Relaxed structures from a DFT study of W on Si's site at the Si core of the basal 90° Shockley partial in SiC (P63mc)

They can include metastable forms and reference structures, such as a clean host or a free molecule. Learned potentials proposed many of the starting structures, and made any amorphous part.

The defect in the dipole's cell (C448Si447W, charge +1, net moment 1 μB), relaxed in r2SCAN:
896
Lattice="19.5304 -20.1947 -1.4829 17.7455 20.1947 1.5496 0 0 12.3107" pbc="T T T"
C 7.012 -2.979 -0.083
Si 5.334 -2.253 -0.101
C 19.103 -17.97 -0.026
Si 20.904 -17.345 -0.029
C 20.984 -15.451 -0.006
C 15.69 -15.423 -0.003
Si 17.466 -14.799 -0.001
Si 22.777 -14.827 -0.001
C 17.499 -12.907 0.018
C 22.814 -12.921 0.024
Si 15.737 -12.274 0.02
Si 21.042 -12.286 0.023
Si 26.389 -12.316 0.046
C 10.428 -10.415 0.026
C 15.736 -10.396 0.036
C 21.052 -10.39 0.04
Si 13.963 -9.777 0.036
Si 19.272 -9.759 0.042
Si 24.619 -9.749 0.048
C 8.648 -7.95 0.006
Si 10.42 -7.355 0.039
C 31.815 -5.322 0.029
Si 6.935 -4.852 -0.032
Si 28.183 -4.592 0.041
C 33.735 -2.813 0.002
C 28.181 -2.575 0.021
Si 31.97 -2.16 -0.007
C 26.399 -10.397 0.051
C 13.941 -7.9 0.053
C 19.251 -7.863 0.059
C 24.617 -7.829 0.061
C 29.973 -7.827 0.051
Si 15.696 -7.258 0.061
Si 21.022 -7.231 0.063
Si 26.4 -7.182 0.062
C 10.412 -5.507 0.062
C 15.645 -5.375 0.084
C 20.969 -5.338 0.082
C 26.386 -5.251 0.074
Si 12.139 -4.818 0.084
Si 17.392 -4.727 0.087
Si 22.737 -4.693 0.086
C 12.084 -2.933 0.131
C 17.278 -2.835 0.108
C 22.623 -2.797 0.111
Si 15.481 -2.219 0.121
Si 20.791 -2.186 0.109
Si 26.217 -2.076 0.108
C 15.255 -0.334 0.148
C 20.578 -0.302 0.127
Si 18.768 0.324 0.121
Si 10.321 -2.407 0.156
C 25.825 -0.216 0.213
Si 13.427 0.279 0.196
Si 24.028 0.382 0.153
C 9.897 -0.574 0.452
C 8.309 -0.558 1.102
C 4.437 -2.875 1.45
Si 7.891 -2.391 1.442
C 2.931 -0.318 1.417
Si 4.761 0.293 1.368
C 4.938 2.184 1.432
Si 6.779 2.767 1.439
Si 18.251 -17.331 1.518
C 23.657 -15.471 1.533
C 18.329 -15.44 1.534
Si 14.834 -14.775 1.539
Si 20.112 -14.811 1.537
Si 7.767 -7.348 1.539
C 7.78 -5.494 1.522
C 31.016 -2.779 1.546
Si 2.715 -2.213 1.454
Si 34.674 -2.188 1.536
C 29.724 -0.281 1.527
C 34.883 -0.292 1.506
Si 36.69 0.334 1.511
Si 31.478 0.39 1.483
C 31.589 2.275 1.524
Si 33.369 2.887 1.53
Si 28.143 3.033 1.55
C 6.82 4.676 1.495
Si 10.43 10.434 1.543
C 15.8 12.309 1.532
C 21.1 12.284 1.535
Si 17.585 12.931 1.529
Si 22.872 12.888 1.536
Si 12.244 12.967 1.529
C 17.645 14.824 1.509
C 22.909 14.764 1.513
Si 14.103 15.481 1.508
Si 19.437 15.452 1.503
C 19.555 17.35 1.473
Si 17.813 17.995 1.476
C 14.855 -12.895 1.555
C 20.151 -12.912 1.558
C 25.488 -12.945 1.577
Si 13.091 -12.268 1.557
Si 18.384 -12.281 1.56
Si 23.713 -12.296 1.568
C 13.088 -10.405 1.571
C 18.388 -10.393 1.577
C 23.725 -10.389 1.583
Si 11.313 -9.804 1.568
Si 16.614 -9.764 1.579
Si 21.942 -9.755 1.583
Si 27.291 -9.751 1.593
C 11.302 -7.944 1.578
C 16.588 -7.875 1.597
C 21.929 -7.849 1.599
C 27.297 -7.819 1.598
Si 13.054 -7.297 1.593
Si 18.352 -7.242 1.601
Si 23.707 -7.21 1.603
Si 29.081 -7.18 1.59
C 13.019 -5.424 1.619
C 18.295 -5.355 1.621
C 23.669 -5.308 1.619
C 29.097 -5.239 1.58
Si 9.543 -4.916 1.603
Si 14.752 -4.752 1.627
Si 20.053 -4.714 1.624
Si 30.936 -4.678 1.57
Si 25.447 -4.646 1.623
C 19.934 -2.821 1.644
Si 18.124 -2.201 1.648
Si 29.227 -2.111 1.571
C 10.51 2.085 1.648
C 15.937 2.202 1.646
C 21.25 2.231 1.635
C 26.416 2.404 1.624
Si 12.303 2.769 1.646
Si 17.699 2.838 1.634
Si 22.983 2.882 1.631
C 12.237 4.672 1.603
C 17.614 4.727 1.606
C 22.921 4.763 1.603
C 28.178 4.873 1.556
Si 8.627 5.286 1.561
Si 14.02 5.331 1.601
Si 19.377 5.367 1.601
Si 24.661 5.435 1.591
Si 29.948 5.456 1.551
C 8.636 7.219 1.555
C 13.991 7.239 1.577
C 19.339 7.259 1.58
C 24.643 7.302 1.576
C 29.953 7.321 1.566
Si 12.204 7.862 1.569
Si 17.557 7.88 1.576
Si 22.867 7.897 1.577
Si 28.179 7.925 1.567
C 12.206 9.777 1.551
C 17.55 9.771 1.557
C 22.856 9.768 1.562
Si 15.776 10.406 1.551
Si 21.088 10.398 1.555
Si 26.397 10.383 1.566
C 9.558 -3.087 1.667
C 14.652 -2.859 1.658
C 25.362 -2.739 1.652
Si 12.867 -2.26 1.68
Si 23.489 -2.156 1.652
C 17.921 -0.316 1.661
C 23.24 -0.275 1.696
Si 16.105 0.309 1.677
Si 21.423 0.341 1.668
Si 26.64 0.562 1.741
C 12.577 -0.377 1.762
Si 10.705 0.186 1.891
Si 7.493 0.207 2.749
C 5.62 -0.359 2.878
Si 28.907 0.55 2.908
Si 20.904 -17.345 3.049
Si 6.935 -4.851 3.046
C 7.012 -2.979 2.994
Si 5.334 -2.253 2.976
C 32.271 -0.268 3.028
Si 2.076 0.321 2.965
C 7.685 2.105 2.969
C 2.241 2.213 2.987
Si 4.057 2.826 2.98
Si 5.931 5.332 3.035
C 14.977 14.839 3.05
C 20.289 14.808 3.047
Si 22.071 15.423 3.043
Si 16.781 15.464 3.045
C 16.896 17.362 3.021
C 19.105 -17.97 3.054
C 20.984 -15.451 3.072
C 15.688 -15.425 3.073
Si 17.464 -14.8 3.076
Si 22.777 -14.827 3.076
C 17.499 -12.908 3.095
C 22.815 -12.921 3.101
Si 15.737 -12.274 3.097
Si 21.042 -12.286 3.1
Si 26.389 -12.316 3.123
C 10.428 -10.413 3.104
C 15.736 -10.396 3.113
C 21.052 -10.39 3.118
C 26.399 -10.397 3.128
Si 13.963 -9.777 3.114
Si 19.272 -9.759 3.119
Si 24.619 -9.75 3.126
C 8.648 -7.95 3.084
C 13.941 -7.9 3.13
C 19.251 -7.863 3.137
C 24.616 -7.831 3.139
C 29.974 -7.827 3.13
Si 10.42 -7.355 3.117
Si 15.696 -7.258 3.138
Si 21.022 -7.231 3.141
Si 26.398 -7.183 3.14
C 10.412 -5.507 3.14
C 31.817 -5.323 3.113
Si 28.181 -4.596 3.124
C 33.744 -2.816 3.083
C 28.177 -2.625 3.102
Si 31.983 -2.158 3.076
Si 34.061 0.349 3.052
C 34.209 2.239 3.065
C 28.992 2.388 3.066
Si 9.545 2.692 3.139
Si 30.769 2.947 3.069
C 9.528 4.626 3.118
C 14.935 4.71 3.145
C 20.275 4.739 3.144
C 25.545 4.838 3.133
C 30.807 4.814 3.085
Si 11.32 5.295 3.132
Si 16.708 5.354 3.14
Si 22.027 5.385 3.139
Si 27.296 5.476 3.101
C 11.31 7.22 3.11
C 16.671 7.252 3.118
C 21.995 7.269 3.119
C 27.294 7.332 3.105
Si 9.531 7.863 3.094
Si 14.884 7.871 3.113
Si 20.218 7.885 3.116
Si 25.517 7.918 3.113
C 9.537 9.788 3.083
C 14.882 9.772 3.093
C 20.207 9.768 3.097
C 25.51 9.776 3.106
Si 13.105 10.413 3.087
Si 18.438 10.404 3.092
Si 23.736 10.389 3.098
C 13.127 12.327 3.072
C 18.457 12.3 3.072
C 23.739 12.261 3.08
Si 14.922 12.941 3.068
Si 20.235 12.919 3.069
C 15.645 -5.375 3.161
C 20.969 -5.338 3.159
C 26.385 -5.259 3.151
Si 12.139 -4.818 3.162
Si 17.391 -4.727 3.164
Si 22.737 -4.693 3.163
C 12.084 -2.934 3.209
C 17.277 -2.835 3.185
C 22.624 -2.798 3.185
Si 10.321 -2.407 3.234
Si 15.48 -2.219 3.198
Si 20.792 -2.188 3.184
Si 26.25 -2.081 3.19
C 15.255 -0.334 3.225
C 20.582 -0.304 3.199
Si 18.77 0.324 3.196
Si 24.084 0.384 3.236
C 13.245 2.171 3.197
C 18.605 2.215 3.175
C 23.869 2.265 3.175
Si 15.018 2.818 3.18
Si 20.354 2.853 3.169
Si 25.564 2.981 3.167
C 25.945 -0.203 3.313
Si 13.427 0.278 3.273
C 9.897 -0.574 3.53
C 8.309 -0.558 4.179
Si 4.76 0.293 4.446
C 4.437 -2.875 4.528
Si 7.891 -2.391 4.52
Si 2.715 -2.213 4.533
C 2.93 -0.318 4.496
C 29.627 -0.198 4.457
Si 31.43 0.387 4.543
C 4.938 2.184 4.51
Si 6.779 2.767 4.517
C 18.008 19.891 4.532
Si 18.247 -17.331 4.594
C 23.657 -15.471 4.611
C 18.327 -15.441 4.612
Si 14.834 -14.773 4.615
Si 20.111 -14.811 4.614
C 14.856 -12.893 4.633
C 20.151 -12.913 4.635
Si 13.092 -12.269 4.635
Si 18.383 -12.282 4.637
Si 23.713 -12.296 4.646
C 13.087 -10.405 4.649
Si 11.313 -9.804 4.647
Si 7.767 -7.348 4.617
C 7.78 -5.494 4.6
Si 30.928 -4.667 4.648
C 31.003 -2.762 4.622
Si 34.677 -2.188 4.616
Si 29.214 -2.064 4.606
C 34.891 -0.293 4.592
Si 36.692 0.333 4.593
C 31.585 2.274 4.596
Si 33.365 2.885 4.605
Si 28.157 3.034 4.628
C 6.82 4.676 4.573
C 28.176 4.875 4.628
Si 8.627 5.286 4.639
Si 29.946 5.457 4.629
C 8.636 7.219 4.633
C 29.953 7.322 4.643
Si 12.204 7.862 4.647
Si 28.179 7.927 4.646
C 12.207 9.777 4.629
C 17.55 9.771 4.634
C 22.855 9.769 4.639
Si 10.43 10.434 4.622
Si 15.776 10.406 4.629
Si 21.088 10.399 4.633
Si 26.396 10.383 4.644
C 15.8 12.309 4.61
C 21.099 12.285 4.613
Si 17.585 12.931 4.607
Si 22.871 12.889 4.614
Si 12.245 12.967 4.61
C 17.645 14.824 4.587
C 22.908 14.765 4.59
Si 14.105 15.479 4.588
Si 19.437 15.452 4.581
C 19.555 17.349 4.551
Si 17.814 17.995 4.555
C 25.488 -12.946 4.655
C 18.388 -10.394 4.654
C 23.725 -10.39 4.66
Si 16.613 -9.764 4.656
Si 21.942 -9.755 4.66
Si 27.291 -9.751 4.671
C 11.302 -7.944 4.656
C 16.588 -7.875 4.674
C 21.928 -7.85 4.677
C 27.296 -7.821 4.676
Si 13.054 -7.297 4.671
Si 18.351 -7.243 4.679
Si 23.706 -7.211 4.68
Si 29.081 -7.179 4.669
C 13.019 -5.424 4.697
C 18.295 -5.355 4.699
C 23.667 -5.309 4.696
C 29.096 -5.243 4.66
Si 9.543 -4.916 4.68
Si 14.752 -4.752 4.705
Si 20.053 -4.714 4.701
Si 25.446 -4.647 4.697
C 9.558 -3.087 4.744
C 14.652 -2.859 4.735
C 19.934 -2.821 4.72
C 25.358 -2.74 4.72
Si 18.124 -2.202 4.724
Si 23.49 -2.158 4.724
C 17.92 -0.316 4.736
Si 21.426 0.341 4.734
C 10.51 2.085 4.726
C 15.937 2.202 4.723
C 21.249 2.23 4.71
C 26.425 2.397 4.709
Si 12.303 2.769 4.723
Si 17.698 2.838 4.71
Si 22.982 2.881 4.71
C 12.237 4.672 4.68
C 17.614 4.726 4.683
C 22.92 4.763 4.68
Si 14.02 5.331 4.678
Si 19.377 5.367 4.678
Si 24.659 5.439 4.67
C 13.992 7.239 4.655
C 19.339 7.259 4.657
C 24.641 7.305 4.654
Si 17.557 7.88 4.654
Si 22.866 7.898 4.654
Si 12.867 -2.26 4.757
C 12.577 -0.377 4.839
C 23.246 -0.277 4.756
Si 16.105 0.309 4.753
Si 26.636 0.558 4.948
Si 10.705 0.186 4.969
Si 7.493 0.207 5.826
Si 28.824 0.562 5.929
C 5.62 -0.359 5.956
Si 2.075 0.321 6.045
C 7.685 2.105 6.046
C 19.101 -17.97 6.131
Si 20.902 -17.345 6.127
C 20.983 -15.451 6.149
Si 6.935 -4.852 6.124
C 7.012 -2.979 6.072
Si 5.334 -2.253 6.054
Si 31.972 -2.155 6.15
C 32.241 -0.266 6.091
Si 34.042 0.35 6.121
C 2.241 2.213 6.066
C 34.204 2.239 6.141
C 29.007 2.405 6.137
Si 4.057 2.826 6.058
Si 30.767 2.95 6.141
Si 5.931 5.332 6.113
C 18.457 12.3 6.15
Si 14.922 12.941 6.147
Si 20.234 12.919 6.147
C 14.978 14.839 6.129
C 20.289 14.808 6.125
Si 22.071 15.423 6.121
Si 16.782 15.463 6.123
C 16.899 17.362 6.1
C 15.687 -15.425 6.15
Si 17.463 -14.8 6.154
Si 22.777 -14.827 6.154
C 17.498 -12.908 6.173
C 22.814 -12.922 6.179
Si 15.737 -12.274 6.175
Si 21.042 -12.286 6.178
Si 26.389 -12.316 6.201
C 10.428 -10.415 6.183
C 15.736 -10.396 6.191
C 21.052 -10.391 6.195
C 26.399 -10.397 6.206
Si 13.963 -9.778 6.192
Si 19.272 -9.76 6.197
Si 24.619 -9.75 6.203
C 8.648 -7.95 6.162
C 13.941 -7.9 6.208
C 19.25 -7.863 6.214
C 24.615 -7.831 6.216
C 29.974 -7.829 6.208
Si 10.42 -7.355 6.194
Si 15.696 -7.258 6.216
Si 21.021 -7.231 6.218
Si 26.398 -7.182 6.217
C 10.412 -5.507 6.218
C 15.645 -5.375 6.239
C 20.968 -5.339 6.236
C 26.382 -5.257 6.227
C 31.814 -5.318 6.189
Si 12.139 -4.818 6.24
Si 17.392 -4.727 6.242
Si 22.736 -4.694 6.239
Si 28.177 -4.584 6.193
C 33.737 -2.813 6.159
C 28.167 -2.606 6.163
Si 9.545 2.692 6.217
Si 20.352 2.853 6.245
Si 25.557 2.981 6.242
C 9.528 4.626 6.196
C 14.935 4.71 6.223
C 20.274 4.738 6.221
C 25.541 4.838 6.209
C 30.811 4.819 6.161
Si 11.32 5.295 6.21
Si 16.708 5.353 6.218
Si 22.026 5.385 6.215
Si 27.295 5.475 6.176
C 11.31 7.219 6.188
C 16.671 7.252 6.196
C 21.995 7.27 6.196
C 27.293 7.331 6.182
Si 9.531 7.863 6.172
Si 14.884 7.871 6.191
Si 20.218 7.885 6.193
Si 25.517 7.918 6.19
C 9.537 9.787 6.161
C 14.882 9.772 6.171
C 20.207 9.769 6.175
C 25.51 9.776 6.184
Si 13.106 10.413 6.166
Si 18.438 10.404 6.17
Si 23.736 10.389 6.176
C 13.128 12.326 6.151
C 23.739 12.261 6.157
C 12.084 -2.933 6.287
C 17.278 -2.835 6.263
C 22.622 -2.798 6.258
Si 10.321 -2.407 6.312
Si 15.481 -2.219 6.275
Si 20.791 -2.187 6.259
Si 26.22 -2.079 6.269
C 15.255 -0.334 6.302
C 20.58 -0.303 6.269
Si 18.769 0.324 6.27
Si 24.036 0.372 6.321
C 13.245 2.171 6.274
C 18.603 2.215 6.251
C 23.86 2.262 6.253
Si 15.018 2.818 6.257
C 25.826 -0.224 6.412
Si 13.427 0.279 6.351
C 9.897 -0.574 6.608
C 8.31 -0.558 7.257
C 29.616 -0.198 7.473
Si 4.761 0.293 7.524
C 4.438 -2.875 7.606
Si 7.891 -2.391 7.598
Si 2.715 -2.213 7.61
C 2.932 -0.318 7.574
Si 31.402 0.389 7.607
C 4.938 2.184 7.588
Si 6.779 2.767 7.595
C 19.555 17.35 7.63
Si 17.813 17.995 7.634
C 18.007 19.891 7.614
Si 18.245 -17.331 7.672
C 23.657 -15.471 7.689
C 18.327 -15.441 7.69
Si 14.832 -14.775 7.692
Si 20.111 -14.812 7.692
C 14.855 -12.895 7.711
C 20.151 -12.913 7.713
C 25.488 -12.946 7.733
Si 13.091 -12.271 7.713
Si 18.383 -12.282 7.714
Si 23.712 -12.296 7.723
C 13.087 -10.406 7.727
C 18.388 -10.394 7.732
C 23.725 -10.39 7.738
Si 11.313 -9.805 7.724
Si 16.613 -9.764 7.734
Si 21.942 -9.756 7.738
Si 27.291 -9.751 7.748
C 11.302 -7.945 7.734
Si 7.767 -7.349 7.694
Si 13.054 -7.297 7.749
Si 29.079 -7.178 7.744
C 7.78 -5.494 7.677
C 29.092 -5.24 7.733
Si 30.924 -4.664 7.724
C 30.995 -2.759 7.698
Si 34.669 -2.187 7.693
Si 29.205 -2.056 7.661
C 34.869 -0.291 7.669
Si 36.682 0.334 7.67
C 31.583 2.274 7.671
Si 33.36 2.884 7.68
Si 28.156 3.032 7.687
C 6.82 4.676 7.65
C 28.175 4.873 7.704
Si 8.627 5.286 7.716
Si 24.657 5.439 7.746
Si 29.946 5.455 7.704
C 8.636 7.219 7.71
C 13.992 7.239 7.733
C 19.339 7.259 7.735
C 24.641 7.305 7.732
C 29.953 7.321 7.721
Si 12.204 7.862 7.725
Si 17.557 7.88 7.732
Si 22.866 7.898 7.732
Si 28.179 7.924 7.724
C 12.207 9.776 7.707
C 17.55 9.771 7.712
C 22.855 9.769 7.717
Si 10.43 10.434 7.699
Si 15.776 10.406 7.707
Si 21.088 10.399 7.711
Si 26.397 10.383 7.722
C 15.8 12.309 7.689
C 21.099 12.285 7.69
Si 17.585 12.931 7.685
Si 22.871 12.889 7.691
Si 12.243 12.97 7.687
C 17.645 14.824 7.666
C 22.909 14.764 7.668
Si 14.102 15.482 7.665
Si 19.437 15.452 7.659
C 16.588 -7.875 7.752
C 21.927 -7.851 7.754
C 27.295 -7.82 7.753
Si 18.352 -7.242 7.756
Si 23.704 -7.212 7.757
C 13.019 -5.424 7.775
C 18.295 -5.355 7.776
C 23.663 -5.312 7.773
Si 9.543 -4.917 7.758
Si 14.752 -4.752 7.782
Si 20.053 -4.714 7.779
Si 25.44 -4.652 7.774
C 9.558 -3.087 7.822
C 14.652 -2.859 7.813
C 19.935 -2.82 7.797
C 25.344 -2.752 7.799
Si 12.868 -2.26 7.835
Si 18.125 -2.201 7.802
Si 23.477 -2.158 7.803
C 17.922 -0.316 7.813
C 23.2 -0.28 7.84
Si 16.106 0.309 7.831
Si 21.406 0.34 7.815
C 10.51 2.085 7.803
C 15.937 2.202 7.8
C 21.241 2.231 7.788
C 26.42 2.396 7.777
Si 12.304 2.768 7.801
Si 17.698 2.838 7.788
Si 22.975 2.882 7.784
C 12.237 4.672 7.758
C 17.613 4.726 7.761
C 22.917 4.764 7.758
Si 14.02 5.331 7.756
Si 19.376 5.367 7.756
C 12.578 -0.377 7.917
Si 10.705 0.186 8.047
Si 26.587 0.546 7.984
Si 7.494 0.207 8.904
Si 28.783 0.553 8.928
C 5.62 -0.36 9.034
C 7.012 -2.979 9.15
Si 5.334 -2.253 9.132
Si 2.075 0.321 9.121
C 7.685 2.105 9.124
C 2.24 2.213 9.143
Si 4.057 2.826 9.135
C 19.101 -17.97 9.207
Si 20.903 -17.345 9.204
C 20.983 -15.451 9.227
C 15.688 -15.422 9.229
Si 17.464 -14.799 9.231
Si 22.777 -14.827 9.232
C 8.648 -7.951 9.239
Si 6.935 -4.852 9.201
C 33.728 -2.808 9.236
C 28.152 -2.615 9.226
Si 31.96 -2.152 9.226
C 32.203 -0.258 9.179
Si 34.027 0.353 9.203
C 34.2 2.24 9.219
C 29 2.388 9.202
Si 30.76 2.946 9.21
C 30.809 4.814 9.238
Si 5.93 5.332 9.191
Si 9.53 7.863 9.25
C 9.537 9.787 9.239
C 14.882 9.772 9.249
Si 13.105 10.414 9.243
Si 18.438 10.404 9.248
C 13.127 12.328 9.228
C 18.458 12.3 9.227
C 23.739 12.26 9.235
Si 14.921 12.943 9.224
Si 20.235 12.919 9.225
C 14.976 14.841 9.207
C 20.29 14.808 9.203
Si 22.071 15.423 9.198
Si 16.78 15.465 9.201
C 16.893 17.364 9.178
C 17.499 -12.907 9.25
C 22.814 -12.921 9.257
Si 15.737 -12.274 9.252
Si 21.042 -12.286 9.256
Si 26.389 -12.316 9.279
C 10.429 -10.416 9.26
C 15.736 -10.396 9.269
C 21.052 -10.391 9.273
C 26.399 -10.397 9.284
Si 13.963 -9.778 9.269
Si 19.272 -9.76 9.275
Si 24.618 -9.75 9.281
C 13.941 -7.9 9.286
C 19.25 -7.863 9.292
C 24.614 -7.832 9.294
C 29.973 -7.826 9.285
Si 10.42 -7.355 9.272
Si 15.696 -7.258 9.294
Si 21.021 -7.231 9.296
Si 26.396 -7.184 9.294
C 10.412 -5.507 9.295
C 15.645 -5.375 9.317
C 20.968 -5.339 9.314
C 26.379 -5.26 9.305
C 31.812 -5.318 9.265
Si 12.139 -4.818 9.317
Si 17.392 -4.727 9.319
Si 22.735 -4.694 9.318
Si 28.171 -4.591 9.263
C 17.279 -2.834 9.341
C 22.619 -2.799 9.341
Si 20.789 -2.186 9.339
Si 26.205 -2.082 9.337
C 18.601 2.216 9.33
C 23.853 2.263 9.326
Si 9.545 2.692 9.294
Si 15.018 2.818 9.335
Si 20.35 2.854 9.324
Si 25.551 2.98 9.308
C 9.528 4.626 9.274
C 14.935 4.71 9.301
C 20.273 4.739 9.299
C 25.54 4.837 9.285
Si 11.32 5.295 9.287
Si 16.708 5.353 9.296
Si 22.026 5.386 9.293
Si 27.298 5.465 9.254
C 11.31 7.219 9.265
C 16.671 7.252 9.274
C 21.994 7.27 9.274
C 27.295 7.324 9.263
Si 14.884 7.871 9.269
Si 20.218 7.885 9.271
Si 25.518 7.915 9.269
C 20.207 9.768 9.253
C 25.511 9.774 9.262
Si 23.737 10.388 9.254
C 12.084 -2.933 9.364
Si 10.321 -2.407 9.389
Si 15.481 -2.218 9.353
C 15.257 -0.333 9.38
C 20.57 -0.303 9.354
Si 13.428 0.279 9.428
Si 18.764 0.324 9.351
Si 24.012 0.372 9.387
C 13.245 2.171 9.352
C 25.792 -0.23 9.458
C 9.898 -0.574 9.685
C 8.31 -0.558 10.335
C 29.548 -0.235 10.474
C 2.931 -0.318 10.65
Si 4.761 0.293 10.601
Si 18.248 -17.331 10.749
C 4.437 -2.875 10.683
Si 7.891 -2.391 10.675
Si 2.715 -2.213 10.687
Si 29.19 -2.108 10.72
C 34.877 -0.292 10.738
Si 36.686 0.334 10.743
Si 31.409 0.419 10.717
C 4.938 2.184 10.665
Si 6.779 2.767 10.672
C 6.82 4.676 10.728
C 17.645 14.825 10.742
C 22.909 14.764 10.746
Si 14.099 15.484 10.741
Si 19.437 15.452 10.737
C 19.554 17.35 10.707
Si 17.812 17.995 10.71
C 18.006 19.892 10.687
C 23.657 -15.471 10.766
C 18.327 -15.441 10.767
Si 14.836 -14.772 10.772
Si 20.112 -14.811 10.769
C 14.857 -12.893 10.789
C 20.151 -12.913 10.791
C 25.488 -12.946 10.81
Si 13.091 -12.27 10.79
Si 18.384 -12.281 10.792
Si 23.712 -12.296 10.801
C 13.087 -10.406 10.804
C 18.388 -10.393 10.81
C 23.725 -10.389 10.816
Si 11.313 -9.805 10.801
Si 16.613 -9.764 10.812
Si 21.942 -9.755 10.816
Si 27.291 -9.751 10.826
C 11.302 -7.944 10.811
C 16.588 -7.875 10.83
C 21.928 -7.85 10.832
C 27.295 -7.819 10.831
Si 7.767 -7.349 10.772
Si 13.054 -7.297 10.826
Si 18.352 -7.242 10.834
Si 23.706 -7.211 10.835
Si 29.079 -7.178 10.822
C 7.78 -5.494 10.755
C 29.091 -5.234 10.81
Si 9.543 -4.917 10.835
Si 30.926 -4.669 10.801
C 30.991 -2.76 10.775
Si 34.67 -2.187 10.768
C 31.579 2.289 10.752
C 26.413 2.388 10.841
Si 33.364 2.89 10.759
Si 28.147 2.996 10.757
C 12.237 4.672 10.836
C 17.614 4.726 10.84
C 22.918 4.764 10.835
C 28.18 4.85 10.786
Si 8.627 5.286 10.794
Si 14.02 5.331 10.834
Si 19.376 5.367 10.835
Si 24.659 5.436 10.824
Si 29.947 5.448 10.782
C 8.636 7.219 10.788
C 13.991 7.239 10.81
C 19.339 7.259 10.813
C 24.641 7.303 10.81
C 29.952 7.316 10.799
Si 12.204 7.862 10.802
Si 17.557 7.88 10.809
Si 22.866 7.897 10.81
Si 28.179 7.923 10.801
C 12.206 9.777 10.784
C 17.55 9.771 10.79
C 22.856 9.768 10.795
Si 10.43 10.435 10.777
Si 15.776 10.406 10.784
Si 21.088 10.398 10.789
Si 26.397 10.382 10.8
C 15.8 12.309 10.765
C 21.1 12.284 10.768
Si 17.585 12.931 10.763
Si 22.872 12.888 10.769
Si 12.243 12.97 10.763
C 13.019 -5.424 10.852
C 18.295 -5.355 10.854
C 23.665 -5.31 10.852
Si 14.752 -4.751 10.86
Si 20.053 -4.713 10.858
Si 25.443 -4.649 10.853
C 9.558 -3.087 10.9
C 14.652 -2.859 10.891
C 19.935 -2.82 10.878
C 25.35 -2.747 10.881
Si 12.868 -2.26 10.912
Si 18.124 -2.201 10.881
Si 23.478 -2.156 10.884
C 17.921 -0.316 10.895
C 23.204 -0.278 10.923
Si 16.105 0.309 10.91
Si 21.406 0.34 10.897
C 10.51 2.085 10.881
C 15.937 2.202 10.879
C 21.243 2.231 10.867
Si 12.304 2.768 10.879
Si 17.698 2.838 10.867
Si 22.976 2.883 10.861
C 12.578 -0.377 10.994
Si 26.57 0.525 10.992
Si 10.705 0.186 11.124
Si 7.493 0.207 11.982
C 5.62 -0.36 12.111
C 32.239 -0.267 12.243
Si 2.075 0.321 12.198
W 28.84 0.389 12.175
C 7.685 2.105 12.202
C 2.241 2.213 12.22
Si 4.057 2.826 12.213
Si 34.047 0.35 12.273
C 34.203 2.24 12.296
C 29.005 2.397 12.312
Si 30.777 2.955 12.301
C 30.813 4.82 12.321
Si 5.931 5.332 12.268
Si 27.299 5.465 12.33
C 11.31 7.22 12.343
C 27.295 7.324 12.337
Si 9.53 7.863 12.327
Si 14.884 7.871 12.346
Si 20.218 7.885 12.349
Si 25.519 7.915 12.345
C 9.536 9.788 12.316
C 14.882 9.772 12.326
C 20.207 9.768 12.331
C 25.511 9.773 12.339
Si 13.105 10.413 12.32
Si 18.438 10.404 12.325
Si 23.737 10.388 12.331
C 13.127 12.327 12.304
C 18.458 12.3 12.305
C 23.74 12.26 12.313
Si 14.921 12.942 12.301
Si 20.235 12.919 12.303
C 14.976 14.841 12.282
C 20.29 14.808 12.28
Si 22.071 15.423 12.276
Si 16.78 15.464 12.278
C 16.894 17.364 12.254
C 13.245 2.171 12.43
C 18.604 2.216 12.409
C 23.859 2.265 12.404
Si 9.545 2.692 12.372
Si 15.018 2.818 12.413
Si 20.353 2.853 12.403
Si 25.559 2.975 12.386
C 9.528 4.626 12.351
C 14.935 4.71 12.379
C 20.274 4.739 12.378
C 25.544 4.832 12.362
Si 11.32 5.295 12.365
Si 16.708 5.353 12.374
Si 22.027 5.385 12.372
C 16.671 7.252 12.351
C 21.995 7.269 12.352
C 18.006 19.892 13.763
